{"formula": "AgMnSnSe4", "sg": "Imma", "case": "Cu substituting for Ag, 1 in 4", "xc": "PBEsol", "density of electronic states g(E) within roughly 0.4 eV on either side of the Fermi level [states/eV per atom]": 0.389, "spin polarization near the Fermi level [%]": -10.48, "total spin magnetic moment of the cell [Bohr magnetons]": 10.78, "largest on-site spin moment [Bohr magnetons]": 2.988}
{"formula": "PdNiIn2Bi", "sg": "P3m1, no. 156", "case": "neutral point defect Ni_i, 30-atom cell, from the pure elements", "xc": "r²SCAN", "ΔEf [eV]": 0.72}